When incoming H atom adsorbed on Ru(0001) with 5.9 CH3 per nm² already on the surface (surface cell area 1.02 nm²) is calculated with rev-vdW-DF2, the net Bader charge on the adsorbate is -0.27 e, the work function change on adsorption is 0.16 eV and the highest harmonic wavenumber of the adsorbate is 1192 cm-1.